First-principles data

According to HSE06, SrPb4Se4S (Immm) has a largest Se–ligand distance in the first coordination shell of 3.098 Å. According to r2SCAN+D3(BJ), C3H5N3O8 (Cmc21) (-1.5% biaxial strain in the (001) plane) has a largest C–ligand distance in the first coordination shell of 1.087 Å and a (001) out-of-plane strain of 1.252 %.